First-principles data

## MnP-type RhSb, (0 1 1)-oriented surface
r²SCAN results
E_ads of H₂O (r2SCAN): -0.32 eV
E_ads of NH₃ (r2SCAN): -0.64 eV
r2SCAN adsorption energy difference (H₂O minus NH₃): 0.322 eV

## hR24-WB₃, (10-11)-oriented surface
r²SCAN results
E_ads of H₂O (r2SCAN): -0.45 eV

## Ta₂W₅Mo₅ (C2/m, no. 12)
r²SCAN results
E_ads of H₂O (r2SCAN): -0.77 eV
E_ads of NH₃ (r2SCAN): -1.09 eV
r2SCAN adsorption energy difference (H₂O minus NH₃): 0.322 eV

## Y4Ge3 (I-43d), (211) surface
r²SCAN results
E_ads of H₂O (r2SCAN): -1.17 eV

## Ir7Sn4B3 (P63/m), (10-10) surface
r²SCAN results
E_ads of H₂O (r2SCAN): -0.54 eV
E_ads of NH₃ (r2SCAN): -0.94 eV
r2SCAN adsorption energy difference (H₂O minus NH₃): 0.396 eV

## RuIr₃ (I4/mmm, no. 139), (1 1 2)-oriented surface
r²SCAN results
E_ads of H₂O (r2SCAN): -0.67 eV
E_ads of NH₃ (r2SCAN): -1.20 eV
r2SCAN adsorption energy difference (H₂O minus NH₃): 0.539 eV

## Ni3O4 (Cmmm), (201) surface
r²SCAN results
E_ads of H₂O (r2SCAN): -0.78 eV
E_ads of NH₃ (r2SCAN): -1.02 eV
r2SCAN adsorption energy difference (H₂O minus NH₃): 0.238 eV

## WNi3 (Pmmn), (100) surface
r²SCAN results
E_ads of H₂O (r2SCAN): -0.87 eV

## CsCl-type NiBe, (1 1 0)-oriented surface
r²SCAN results
E_ads of H₂O (r2SCAN): -0.49 eV

## ThCo₂Ni₃ (Cmmm, no. 65), (0 1 0)-oriented surface
r²SCAN results
E_ads of H₂O (r2SCAN): -0.87 eV

## NbRhGe (Pnma, no. 62), (2 1 0)-oriented surface
r²SCAN results
E_ads of H₂O (r2SCAN): -1.00 eV
E_ads of NH₃ (r2SCAN): -1.33 eV
r2SCAN adsorption energy difference (H₂O minus NH₃): 0.334 eV

## Cu4MnTe4 (C2/m), (001) surface, slab: large
r²SCAN results
E_ads of H₂O (r2SCAN): -0.10 eV
E_ads of NH₃ (r2SCAN): -0.09 eV
r2SCAN adsorption energy difference (H₂O minus NH₃): -0.008 eV

## Sm₂RuIr₃ (P6₃/mmc, no. 194)
r²SCAN results
E_ads of H₂O (r2SCAN): -0.99 eV
E_ads of NH₃ (r2SCAN): -0.98 eV
r2SCAN adsorption energy difference (H₂O minus NH₃): -0.012 eV

## Pd4Cu5Ge (P4/m), (121) surface, slab: large
r²SCAN results
E_ads of H₂O (r2SCAN): -0.44 eV
E_ads of NH₃ (r2SCAN): -0.77 eV
r2SCAN adsorption energy difference (H₂O minus NH₃): 0.327 eV

## LuCu₂Ga (P6₃/mmc, no. 194), (0001)-oriented surface
r²SCAN results
E_ads of H₂O (r2SCAN): -0.93 eV
E_ads of NH₃ (r2SCAN): -1.08 eV
r2SCAN adsorption energy difference (H₂O minus NH₃): 0.147 eV

## CoNiAs (Amm2, no. 38), (1 2 0)-oriented surface
r²SCAN results
E_ads of H₂O (r2SCAN): -0.79 eV
E_ads of NH₃ (r2SCAN): -1.24 eV
r2SCAN adsorption energy difference (H₂O minus NH₃): 0.444 eV